Q: What does r2SCAN meta-GGA give for SnMgLi2Se2S2 (Pc, #7)?
A: The hole effective mass (harmonic mean over directions) is 0.722 m0 and the excess enthalpy over a mechanical mixture of Pc Li2MgSnS4 and Pc Li2MgSnSe4 is -0.427 meV per atom.

Task: estimate the HSE06 hybrid DFT result for the (010) face of PdRbCsSe2 (Imm2, #44) (19.0 Å film).
Answer: ionisation energy 4.49 eV

Task: estimate the r2SCAN meta-GGA result for Zn replacing Co in full-Heusler AlFeCo2 (1 in 16).
Answer: mean density of states in a window of roughly ±0.4 eV centred on EF 0.302 states/eV per atom, near-EF spin polarization 11.75 % and largest on-site spin moment 3.016 μB

Q: What does DFT-LDA give for Ga2AuCuSc2 (Pmc21, #26) (remark: doubtful: it includes the strain energy of another functional's geometry)?
A: The heat of formation is -0.65 eV atom⁻¹.

Q: What does DFT (PBEsol) give for Te replacing Se in La2OSe2 (Ibam, #72) (1 in 12)?
A: The unit cell dimension a is 6.498 Å, the b is 12.16 Å, the unit-cell parameter c is 6.031 Å, the ⟨dNN⟩ (dopant site, 7-fold coordination) is 3.216 Å and the change in cell volume per atom is 1.354 %.

Q: What does r2SCAN meta-GGA give for a neutral Sr vacancy (next to 5 Ga and 3 Ir) in Ga2IrSr2 (C2/m, #12) (30-atom cell)?
A: The mean density of states in a window of roughly ±0.4 eV centred on EF is 0.633 states/eV per atom.

Task: estimate the r2SCAN0 result for Bi substituting for Sb (3-fold site) in Ra3Mg2Sb4 (C2/m) (1 in 16) (remark: doubtful).
Answer: calculated largest eigenvalue gap in the neighborhood of the Fermi level 0.816 eV and calculated occupied-unoccupied gap 0.816 eV

Q: What does r2SCAN meta-GGA give for Pb replacing Pt in moncheite (PtTe2) (1 in 9) (remark: doubtful)?
A: The ΔE_sub is 1.68 eV.

Task: estimate the r2SCAN-L result for Ti replacing In in InTlCu2S4 (I-4, #82) (1 in 4).
Answer: calculated occupied-unoccupied gap 0.000 eV

Task: estimate the r2SCAN meta-GGA result for the neutral N interstitial in AlTi3 (P63/mmc, #194) (24-atom cell, Al-rich).
Answer: E_form -4.05 eV

Q: What does AM05 give for Ag substituting for Bi (6-fold site) in pilsenite (Bi4Te3) (R-3m) (1 in 16)?
A: The ΔE_sub is 0.79 eV.

Q: What does r2SCAN meta-GGA give for Ta substituting for Zr (site 1 of 3) in Zr5Ga2C3 (C2/m) (1 in 15)?
A: The mean density of states in a window of roughly ±0.4 eV centred on EF is 0.292 states/eV per atom.

Q: What does MS-PBEl give for Ta substituting for Ge in Ni2Ge (P63/mmc) (25% Ta)?
A: The mean density of states in a window of roughly ±0.4 eV centred on EF is 0.639 states/eV per atom.

Task: estimate the DFT (PBEsol) result for the (0001) face of PtFe3 (R-3m, #166) (5.2 Å film).
Answer: average nearest-neighbor distance ⟨dNN⟩ 2.353 Å, extent of the slab's atomic coordinates along the surface normal 3.974 Å and shortest interatomic distance 2.317 Å

Q: What does r2SCAN meta-GGA give for a neutral Ni vacancy in Ni2ZrLaGe2 (P-3m1, #164) (24-atom cell)?
A: The mean outward NN displacement Δr around the defect is 0.012 Å and the largest host-atom relaxation distance is 0.227 Å.

Task: estimate the HSE06 hybrid DFT result for Bi replacing Se (site 2 of 2) in MoSeTe (Imm2, #44) (1 in 8) (remark: doubtful: it includes the strain energy of another functional's geometry).
Answer: ΔE_sub 2.19 eV